formula; case; theory; remark; Zr IAO charge (ground state) [e]
orthorhombic Hf0.5Zr0.5O2(100) on amorphous SiO2; "Zr atom (bonded to 7 O at 1.99 to 2.70 Å; 6.2 Å from the defect's centre; 1.3 Å into the orthorhombic Hf0.5Zr0.5O2 from the interface) at interstitial H (charge +1; 2.1 Å into the amorphous SiO2 from the interface) in a stack"; HSE; "one small model of the interface; the alloy is an ordered stand-in"; 1.66